An As dangling bond (backed by one Al, one Ga and one In) with added F (charge -2; 0.1 Å into the In0.5Ga0.5As from the interface; nearest its centre are Al at 1.4 Å, As at 1.7 Å and F at 1.7 Å) in a stack of Al2O3 on As-terminated In0.5Ga0.5As(001) was studied in PBEsol on HSE06 geometries (remark: atoms' shifts narrowly missed their lab check; one small model of the interface; the alloy is an ordered stand-in; the passivant doesn't stay bonded at the defect; the defect has rebonded away from its first site), where its defect-induced Al 2p BE shift in the initial-state approximation (one atom, 1.4 Å from the defect center) equals -0.66 eV, its defect-induced As 3d BE shift in the initial-state approximation (one atom, 1.7 Å from the defect center) equals -1.11 eV, its defect-induced O 1s BE shift in the initial-state approximation (one atom, 2.4 Å from the defect center) equals -0.50 eV, its defect-induced Ga 2p BE shift in the initial-state approximation (one atom, 2.8 Å from the defect center) equals -0.46 eV, its defect-induced O 1s BE shift in the initial-state approximation (one atom, 2.9 Å from the defect center) equals -0.67 eV and its defect-induced O 1s BE shift in the initial-state approximation (one atom, 3.2 Å from the defect center) equals -0.62 eV.